{"formula": "double perovskite Sr2MgOsO6", "case": "189Os Mössbauer parameters", "xc": "r2SCAN", "Os IS (vs. 189Ir source) [mm/s]": -1.03}
{"formula": "monoclinic Ca2ZnSbP", "sg": "P21/m", "xc": "r²SCAN+rVV10", "volume [A^3/atom]": 26.3}
{"formula": "hexagonal Hf6IrSb2", "sg": "P-62m", "xc": "r2SCAN", "incompressibility [GPa]": 138}
{"formula": "tetragonal CdWSbO6", "sg": "P42nm", "xc": "r²SCAN+U", "closest W–O contact distance [Å]": 1.92, "closest Sb–O contact distance [Å]": 1.95, "closest Cd–O contact distance [Å]": 2.17}